At the r²SCAN+rVV10 level, the band of the bend of OH bonded to two Zn (mixed with the W-F stretch of F bonded to W; the lower in wavenumber of 2 such; one mode per cell) at the reacting site before the step O-H* + O-WF5* → (O)2WF4* + HF (earlier: WF6 binds at O-H and loses F as HF) on amorphous InGaZnO4 with 6.9 OH per nm² (1.2 nm² cell) (remark: not checked against measurements; one small patch, and a learned potential made the glass) shows an infrared intensity (per cell, field normal to the surface) of 24 km/mol.

At the r²SCAN+rVV10 level, the band of the bend of OH bonded to Si (mixed with the bend of OH bonded to Mo; Mo-O stretch of O bonded to Mo; the higher in wavenumber of 2 such; one mode per cell) at the reacting site after the step O-MoOCl3* + H2O → O-MoOCl2(OH)* + HCl (earlier: MoOCl4 binds at O-H and loses Cl as HCl) on α-cristobalite SiO2(101) surface with 4.9 single silanol groups per nm² (1.6 nm² surface cell) (remark: not checked against measurements; the product may have lower forms) shows an infrared intensity (per cell, field normal to the surface) of 500 km/mol.

At the r²SCAN+rVV10 level, the band of the As-H stretch of AsH2 bonded to Ge (one mode per cell) at the reacting site after the step AsH3(g) → AsH2* + H* (at two bonded surface atoms (bare Ge and bare Ge)) on otherwise H-covered Si(110) (1.3 nm² cell) (remark: not checked against measurements; the product may have lower forms) shows an infrared intensity (per cell, field normal to the surface) of 0.0 km/mol.

According to PBEsol, the band of the Hf-N stretch of N bonded to two C and Hf (mixed with the rock of CH3 bonded to N; 2 modes per cell) at the reacting site after the step N-H* + Hf(NMe2)4 → N-Hf(NMe2)3* + HNMe2 on β-Si3N4(10-10) surface terminated with 4.5 NH2 and 4.5 NH per nm² (1.3 nm² surface cell) (remark: not checked against measurements; the product may have lower forms; less sure, as it couples to atoms that were held) has an infrared intensity (per cell, field normal to the surface) of 11 km/mol.